Calculated properties

According to HSE06 with spin–orbit coupling, electron carriers in TaCuSrS4 [P21/m] has a Seebeck coefficient at 600 K (doping 1e+18 per cm³) of -740 μV/K, a Seebeck coefficient at 600 K (doping 1e+19 per cm³) of -542 μV/K, a Seebeck coefficient at 600 K (doping 1e+20 per cm³) of -345 μV/K and a Seebeck coefficient at 600 K (doping 1e+21 per cm³) of -156 μV/K.